DFT results

solid Hf(C6H7N2)2(NMe2)2 (C6H7N2 has SMILES CN=c1cccc[n-]1), molecular crystal, space group Fdd2, 2 formula units per primitive cell, hypothetical packing copied from the Ti analogue by rev-vdW-DF2 -> density 1.746 g/cm³, shortest lattice constant 8.665 Å, middle lattice constant 13.495 Å, longest lattice constant 31.297 Å
SiHOC(CH3)(CHC(CH3)(O)) adsorbed on Ni/Si-terminated NiSi(010) (axes b < a < c) by r2SCAN+rVV10//rev-vdW-DF2 (remark: the same calculation in rev-vdW-DF2 missed its lab check) -> formation energy (against CH4(g), H2O(g), SiH4(g) and H2(g)) 2.60 eV
a free-standing (110) film of 5 cation layers cut from zinc blende (F-43m) ZnO, indexed on a 4.5 × 4.5 × 4.5 Å cell, bare by r2SCAN+rVV10 (remark: not checked against measurements) -> surface energy (mean of both faces) 1.34 J/m², energy relative to the bulk wurtzite (P63mc) phase 506.2 meV per cation, energy of the crystal that it was cut from relative to the bulk wurtzite (P63mc) phase 17.1 meV per cation, magnitude of the difference between its faces' vacuum levels 0.00 eV
diamond cubic Si (space group Fd-3m), Sb on Si's site next to interstitial N, net spin 0 μB at charge +2 and 1 μB at charge +1 by DD-r2SCAN (remark: such barriers missed their lab check, and real ones can be far lower) -> classical capture barrier from the configuration-coordinate curves (hole capture at charge +1) 0.01 eV, Marcus capture barrier (hole capture at charge +1) 0.00 eV
tetragonal Al3Nb (space group I4/mmm, no. 139), randomly located aluminum vacancy defects (V_Al), 12.0 point defects per 100 sites of the D0₂₂ lattice, corresponding to 16% of the aluminum sites by GGA-PBEsol (remark: the lattice partly rebuilt itself on relaxing; a cell changed shape, which a film might not allow; not fully relaxed) -> shortest distance from Nb to the nearest Nb 2.64 Å, shortest distance from Nb to the nearest Al 2.53 Å, shortest distance from Al to the nearest Al 2.54 Å
alpha-quartz SiO2, Au substituting for Si (AuSi), charge -2, spin 1/2, about C1 symmetry, nucleus: O with 2 Si at 1.59 to 1.64 Å, 4.73 Å from the atom with the most spin by HSE -> principal ¹⁷O hyperfine value (smallest in size) -6.04 MHz, principal ¹⁷O hyperfine value (middle in size) -6.13 MHz, principal ¹⁷O hyperfine value (largest in size) -9.01 MHz, core-polarization part of the isotropic ¹⁷O hyperfine coupling 0.59 MHz
monoclinic HfO2 (space group P21/c, no. 14), Cu substituting for Hf (CuHf), charge +1, spin 1, about C1 symmetry, nucleus: O with 2 Hf at 2.06 to 2.09 Å and 1 O at 2.30 Å, 2.71 Å from the atom with the most spin by r2SCAN on HSE06 geometries (remark: a lower, rearranged state exists; the ground state is unsure; in a test radical the isotropic part was over 25% off the all-electron value) -> isotropic ¹⁷O hyperfine coupling a -43.9 MHz, axial ¹⁷O hyperfine coupling b (A∥ = a + 2b) -54.2 MHz
6-layer stack of H-MoTe2 in AbA BcB CaC AbA BcB CaC stacking, stacking listed bottom to top, anions in uppercase by r2SCAN+rVV10 (remark: not checked against measurements) -> interlayer binding energy (per interface) 21.70 meV/Å², electrostatic potential step (vacuum above minus below) -264.5 mV, out-of-plane 2D polarization (positive upward) -2.342 pC/m
Ru(0001) (clean surface), reaction HfCp(NMe2)3 → Hf(C5H5)(NMe2)2* + NMe2* (HfCp(NMe2)3 = (cyclopentadienyl)tris(dimethylamido)hafnium) at a full inhibitor layer of butylamine (bound by BuNH2 → C4H10N* + ½ H2; 2.5 per nm²), lateral cell area 1.57 nm², under 10 Pa of gas by transition-state theory on rev-vdW-DF2//r2SCAN+rVV10 (remark: not checked against measurements; an unconfirmed saddle; the inhibitors move aside, over an unknown barrier; the product can fall back, so it assumes a further step that takes 1 s; with estimated vibrations) -> log10 of the net rate per site in s⁻¹, ignoring competing reactions (150 °C) -26.2, log10 of the net rate per site in s⁻¹, ignoring competing reactions (250 °C) -22.9, log10 of the net rate per site in s⁻¹, ignoring competing reactions (350 °C) -22.2
amorphous Ga2O3, O atom (neighbours Ga at 1.85 Å (which has 5 O), Ga at 1.95 Å (5 O), Ga at 2.02 Å (5 O); H at 2.28 Å; 2.28 Å from the defect) at interstitial H (charge 0; as unbonded H; nearest metals Ga at 2.4 Å, Ga at 2.4 Å, Ga at 2.5 Å, Ga at 2.7 Å and Ga at 3.0 Å) by HSE06 on r2SCAN geometries (remark: a learned potential made the glass; this form is never the stable one in HSE06) -> isotropic ¹⁷O hyperfine coupling -26.1 MHz, principal ¹⁷O hyperfine value (smallest in size) -13.7 MHz, principal ¹⁷O hyperfine value (middle in size) -14.0 MHz, principal ¹⁷O hyperfine value (largest in size) -50.8 MHz
amorphous indium-zinc oxide (1:2 In:Zn), O atom (bonded to 1 In and 3 Zn; 3.14 Å from the defect) at an O vacancy (charge 0; the missing O was bonded to 2 In and 2 Zn; nearest metals In at 1.5 Å, Zn at 1.9 Å, In at 2.6 Å, Zn at 3.0 Å and Zn at 3.0 Å) by r²SCAN (remark: such values missed their lab check; a learned potential made the glass) -> quadrupole coupling C_Q of ¹⁷O -2.03 MHz, field-gradient asymmetry η 0.16
substitutional Mg on the Ta site in amorphous Ta4N5, average over sites by RPBE on r2SCAN geometries (remark: not checked against measurements; a learned potential made the glass) -> substitution energy (against bulk Mg and bulk Ta) 0.17 eV
isolated system of one neutral strontium atom and one neutral molybdenum atom, energetically lowest electronic state obtained by scalar-relativistic r2SCAN -> highest occupied orbital energy (0.3 Å apart) -4.24 eV, highest occupied orbital energy (0.4 Å apart) -1.25 eV, highest occupied orbital energy (0.45 Å apart) -5.50 eV, highest occupied orbital energy (0.5 Å apart) -6.11 eV, highest occupied orbital energy (0.6 Å apart) -5.87 eV, highest occupied orbital energy (0.7 Å apart) -6.01 eV
loss of one W atom from W(OH) to give OH in the gas phase by ωB97M-V//ωB97X-D3(BJ) (remark: not checked against measurements; includes a large, rough spin-orbit shift; a ground state's spin is unsure) -> bond dissociation energy at 0 K 4.66 eV
amorphous multicomponent oxide with In, Ga and Zn cations in a mole ratio of 3:1:1, In atom (bonded to 6 O; 3.88 Å from the defect) at an O vacancy holding one H (charge +1; as H on metal; the missing O was bonded to 1 In and 3 Zn; nearest metals Zn at 2.0 Å, Zn at 2.1 Å, Zn at 2.4 Å, In at 2.5 Å and In at 3.0 Å) by HSE06 on r2SCAN geometries (remark: such values missed their lab check, which had only other elements; a learned potential made the glass; the sign means little, as η is near 1) -> quadrupole coupling C_Q of ¹¹⁵In -191 MHz
single Ru adatom on Mo(110) with Pt in a quarter of its top layer by transition-state theory on RPBE with r2SCAN+rVV10's prefactor (remark: not checked against measurements; the added element's arrangement is assumed; the prefactor is assumed, and may be tenfold off) -> rate per path of exchange with a surface atom (25 °C) 0.021 s⁻¹, rate per path of exchange with a surface atom (100 °C) 13 s⁻¹, rate per path of exchange with a surface atom (250 °C) 19000 s⁻¹, rate per path of exchange with a surface atom (400 °C) 1.1e+06 s⁻¹